* (100)-oriented Rh3Cu surface (I4/mmm, tetragonal), slab thickness = 7.5 Å: optB88-vdW DOS within ~0.2 eV of EF 1.801 states/eV per atom
* (10-11)-oriented Li2CeN2 surface (P-3m1, trigonal), slab thickness = 5.4 Å: N12 EA 1.88 eV
* (11-20)-oriented Mg6Y2Zr surface (P6/mmm, hexagonal), slab thickness = 8.9 Å: HSE12s (remark: doubtful: it includes the strain energy of another functional's geometry) E_surf 0.98 J/m2
* ZrTi2H4 (Fd-3m, cubic), Hf_Ti center, 1 in every 16 substituted: DFT (LDA) (remark: doubtful: it includes the strain energy of another functional's geometry) energy of substitution 0.36 eV